Computed values

Within HSE06+D3, PbS2 (P63mc) is found to have a net magnetization of 0.00 μ_B/atom.